First-principles data

non-crystalline Ga₂O₃, Ga atom (bonded to 5 O at 1.85 to 2.02 Å) (the 3rd highest in coupling of 3 such), pristine structure from quench run 2; r²SCAN with semicore states (remark: such values missed their lab check; a learned potential made the glass); nuclear quadrupole coupling constant C_Q of ⁷¹Ga -16.7 MHz
a-InGaZnO₄ (cooling rate 3 K/ps), Ga atom (bonded to 4 O; 2.46 Å from the defect) at an O vacancy holding two H (charge +2; as one H on metal and a hydroxyl; the missing O was bonded to 2 In, 1 Ga and 1 Zn; nearest metals Ga at 1.9 Å, Zn at 2.1 Å, In at 2.3 Å, In at 2.5 Å and Zn at 3.3 Å); HSE06 on r²SCAN geometries (remark: such values missed their lab check; a learned potential made the glass); nuclear quadrupole coupling constant C_Q of ⁷¹Ga 19.9 MHz
amorphous Ga-Zn oxide (Ga:Zn = 2:1), Ga atom (bonded to 4 O; 3.91 Å from the defect) at interstitial H (charge -1; as H on metal; nearest metals Ga at 1.6 Å, Ga at 2.1 Å, Ga at 2.9 Å, Zn at 3.1 Å and Zn at 3.2 Å); LAK on r²SCAN geometries (remark: such values missed their lab check; a learned potential made the glass; usually not the lowest form at this charge; includes a lasting rearrangement of the glass; the sign means little, as η is near 1); nuclear quadrupole coupling constant C_Q of ⁷¹Ga 9.2 MHz
amorphous phase of In-Ga-Zn-O with 3:1:2 cation stoichiometry, Ga atom (bonded to 4 O; 2.03 Å from the defect) at an O vacancy (charge 0; the missing O was bonded to 1 In, 2 Ga and 1 Zn; nearest metals In at 1.7 Å, Ga at 2.0 Å, Zn at 2.1 Å, Ga at 2.2 Å and In at 3.7 Å); HSE06 on r²SCAN geometries (remark: such values missed their lab check; a learned potential made the glass; it may ionize in a larger cell); nuclear quadrupole coupling constant C_Q of ⁷¹Ga 26.0 MHz
amorphous phase of In-Ga-Zn-O with 1:2:1 cation stoichiometry, Ga atom (bonded to 5 O; 3.67 Å from the defect) at an O vacancy (charge +2; the missing O was bonded to 1 Ga and 3 Zn; nearest metals Zn at 2.2 Å, Zn at 2.4 Å, Ga at 2.7 Å, Zn at 2.9 Å and In at 3.5 Å); LAK on r²SCAN geometries (remark: such values missed their lab check; a learned potential made the glass); nuclear quadrupole coupling constant C_Q of ⁷¹Ga -10.5 MHz
amorphous Ga-Zn oxide (Ga:Zn = 5:1), Ga atom (bonded to 5 O; 3.20 Å from the defect) at interstitial H (charge -1; as H on metal; nearest metals Zn at 1.7 Å, Ga at 1.7 Å, Zn at 3.1 Å, Ga at 3.2 Å and Zn at 3.2 Å); HSE06 on r²SCAN geometries (remark: such values missed their lab check; a learned potential made the glass; usually not the lowest form at this charge; includes a lasting rearrangement of the glass); nuclear quadrupole coupling constant C_Q of ⁷¹Ga 14.0 MHz
amorphous phase of In-Ga-Zn-O with 1:3:2 cation stoichiometry, Ga atom (bonded to 4 O; to 5 O without the defect; 3.79 Å from the defect) at an O vacancy holding one H (charge +1; as H on metal; the missing O was bonded to 2 Ga and 1 Zn; nearest metals Ga at 2.0 Å, Ga at 2.0 Å, Zn at 2.9 Å, Ga at 3.2 Å and Ga at 3.3 Å); HSE06 on r²SCAN geometries (remark: such values missed their lab check; a learned potential made the glass); nuclear quadrupole coupling constant C_Q of ⁷¹Ga 25.7 MHz
amorphous phase of In-Ga-Zn-O with 2:3:1 cation stoichiometry, Ga atom (bonded to 5 O at 1.85 to 2.19 Å), pristine structure from quench run 2; HSE06 on r²SCAN geometries (remark: such values missed their lab check; a learned potential made the glass); nuclear quadrupole coupling constant C_Q of ⁷¹Ga 8.2 MHz
amorphous phase of In-Ga-Zn-O with 1:1:4 cation stoichiometry, Ga atom (bonded to 4 O; 3.58 Å from the defect) at interstitial H (charge -1; as H on metal; nearest metals In at 1.8 Å, In at 2.0 Å, Zn at 3.0 Å, Zn at 3.0 Å and Zn at 3.2 Å); HSE06 on r²SCAN geometries (remark: such values missed their lab check; a learned potential made the glass; usually not the lowest form at this charge; includes a lasting rearrangement of the glass); nuclear quadrupole coupling constant C_Q of ⁷¹Ga -11.7 MHz
In-Ga-O in the amorphous phase (In:Ga at. ratio 1:1), Ga atom (bonded to 4 O; 3.69 Å from the defect) at an O vacancy (charge 0; the missing O was bonded to 2 In and 1 Ga; nearest metals In at 1.6 Å, In at 1.8 Å, Ga at 2.2 Å, Ga at 3.6 Å and Ga at 3.7 Å); LAK on r²SCAN geometries (remark: such values missed their lab check; a learned potential made the glass); nuclear quadrupole coupling constant C_Q of ⁷¹Ga 22.4 MHz
amorphous phase of In-Ga-Zn-O with 1:3:6 cation stoichiometry, Ga atom (bonded to 4 O; 3.37 Å from the defect) at an O vacancy holding one H (charge +1; as H on metal; the missing O was bonded to 1 In, 1 Ga and 1 Zn; nearest metals Ga at 2.0 Å, Zn at 2.3 Å, In at 2.7 Å, Zn at 3.3 Å and Zn at 3.5 Å); LAK on r²SCAN geometries (remark: such values missed their lab check; a learned potential made the glass; includes a lasting rearrangement of the glass); nuclear quadrupole coupling constant C_Q of ⁷¹Ga 10.7 MHz
In-Ga-O in the amorphous phase (In:Ga at. ratio 1:5), Ga atom (bonded to 6 O at 1.93 to 2.06 Å), pristine structure from quench run 2; r2SCAN (remark: such values missed their lab check; a learned potential made the glass); nuclear quadrupole coupling constant C_Q of ⁷¹Ga -4.3 MHz; asymmetry η_Q of the quadrupole coupling tensor 0.74